DFT results

Calculations on CeB₂C₂ (P4/mbm) with r²SCAN yield a d ln μ/d ln V of the magnetic moment μ of 1.49 and an inverse volume compressibility of 129 GPa.
Calculations on AgBiCuF₆ (C2/c) with r²SCAN yield a calculated smallest valence-to-conduction band separation at the same k-point of 1.07 eV and a calculated fundamental gap including spin–orbit effects of 1.00 eV.
Calculations on Ba₄Am₃O₁₀ (I4/mmm) with r²SCAN yield a N(E_F) with SOC of 0.29 per eV per atom.
With r2SCAN+U+rVV10, we obtain for FeCrO2Br2 (Pmm2) a volume of 17.7 A^3/atom.